DFT results

PBEsol gives P on the Si site at the (101) twin boundary in MnP-type NiSi (1 solute atom per 1.01 nm²) (remark: not checked against measurements) a segregation energy from a substitutional site in bulk NiSi (negative if bound) (most stable site) of -0.21 eV.